First-principles data

rVV10 run on monoclinic ordered PtSe₁.₄Te₀.₆ [Cm] finished: mean density of states in a window of roughly ±0.4 eV centred on EF = 0.350 states/eV per atom
r²SCAN run on monoclinic Co₄In₄Sn₂BiSb [Pm] finished: mean density of states in a window of roughly ±0.4 eV centred on EF = 0.707 states/eV per atom, Co₂In₂SnSb–Co₂In₂SnBi mixing energy (R3m endmembers as reference) = 0.903 meV atom⁻¹
GGA-PBEsol run on (101̄1)-oriented D019 Fe₃Ge surface, 9.0 Å film finished: net spin moment = 1.60 μ_B/atom
PBEsol+D3(BJ) run on Ga5Al2As6Sb [R3m], neutral Sb interstitial, 42-atom cell (remark: doubtful: the moment doesn't fit the electron count, so bands are partly filled on this k-mesh) finished: net spin magnetic moment per cell = 0.501 Bohr magnetons, largest atomic spin magnetic moment = 0.095 Bohr magnetons
r²SCAN run on orthorhombic Sn₅BiSb₄ [Fmmm], point defect Si(Sn) (next to 1 Bi and 5 Sb), 1 in 15 (remark: doubtful: the cell, or its vacuum, may be too small for this result) finished: average distance from the impurity site to the 6 nearest atoms = 2.951 Å
GGA-PBEsol run on monoclinic Sr₂Ag [C2/m] finished: elastic Debye temperature θD = 155.0 K
SCAN run on wolframite-type scandium orthotantalate, point defect Hf(Ta), 1 in 4 (remark: doubtful: it includes the strain energy of another functional's geometry) finished: energy of substitution = 0.99 eV
rev-vdW-DF2 run on Ta2Pd [Fmmm], neutral Ta vacancy, 27-atom cell finished: mean density of states in a window of roughly ±0.4 eV centred on EF = 0.780 states/eV per atom
HISS run on trigonal Ti₃ZnCN [P3̄m1], neutral point defect V(C), 48-atom cell finished: mean density of states in a window of roughly ±0.4 eV centred on EF = 0.322 states/eV per atom
HSE run on rhombohedral TiMoC [R3m], point defect N(C) (site 2 of 2), 1 in 8 finished: mean density of states in a window of roughly ±0.4 eV centred on EF = 0.465 states/eV per atom
r²SCAN run on monoclinic Yb₃Cu₄Si₄ [C2/m], point defect Al(Si) (6-fold site), 1 in 12 finished: energy of substitution = 0.46 eV
r²SCAN run on tetragonal Sr₂PdGa₁₀ [I4/mmm] (remark: doubtful) finished: mean density of states in a window of roughly ±0.4 eV centred on EF = 0.249 states/eV per atom